| Formula | Symmetry | System | Theory | Remark | Surface energy per unit area [J/m^2] |
|---|---|---|---|---|---|
| CrFe3O8(010) surface | Cmmm, #65 | - | r2SCAN | - | 0.31 |
| alpha-LiSiON(010) surface | - | - | r2SCAN | - | 0.74 |
| Pd8NiSr3(0001) surface | R3m, #160 | - | PBEsol | - | 1.11 |
| Fe6W2C(201) surface | Pmmm, #47 | - | r2SCAN | - | 2.56 |
| CaC2(102) surface | P2/m, #10 | - | r2SCAN | - | 0.61 |
| PbAgAu2(111) surface | Fm-3m, #225 | - | r2SCAN+rVV10 | - | 0.79 |
| K3NaAg4N4O12F4(1-10) surface | P1, #1 | - | r2SCAN | perhaps lowered by a distortion | 0.30 |
| Al2Cr3Ge(11-20) surface | P-3m1, #164 | - | r2SCAN | - | 1.09 |
| bilayer ruthenate Ru2Ca3O7(100) surface | - | - | r2SCAN | - | 0.88 |
| Li6Nb4Mn5H30 | I-4 | (112) surface, no spin | r2SCAN | - | 1.08 |
| Na4CdO3 | Imm2 | (101) surface | r2SCAN+rVV10 | may be polar | 0.73 |
| AlNiCo3Si3(10-1) surface | P21, #4 | treated as non-magnetic | r2SCAN | - | 2.25 |
| SnCa2S4(101) surface | I-42d, #122 | - | r2SCAN+rVV10 | - | 0.60 |
| Au3CuTeSe(01-12) surface | R3m, #160 | - | r2SCAN+rVV10 | perhaps lowered by a distortion | 0.11 |
| ScMn2SrAsO3(101) surface | I4mm, #107 | - | r2SCAN | - | 0.87 |
| Fe3WP2(010) surface | Pmn21, #31 | - | r2SCAN | - | 2.36 |
| Mn3Ir4Ga | P-6m2 | (10-10) surface | r2SCAN | - | 1.88 |
| Ti4Fe4La8SiAs3N12(111) surface | P4mm, #99 | - | r2SCAN | - | 1.27 |
| chalcopyrite ZnGeSb2(001) surface | - | - | r2SCAN+rVV10 | may be polar | 0.77 |
| NaFeGa4O8 | Pm | (100) surface | r2SCAN+U | - | 1.24 |
| OsNaSiO5(110) surface | C2/c, #15 | - | r2SCAN | - | 1.19 |
| Hg2CuPtPd2(111) surface | P4mm, #99 | - | r2SCAN | - | 1.19 |
| ZrMg2Se4(010) surface | Cmmm, #65 | - | r2SCAN+rVV10 | - | 0.51 |
| Hf3GeC2 | R-3m | (10-11) surface | r2SCAN | - | 2.23 |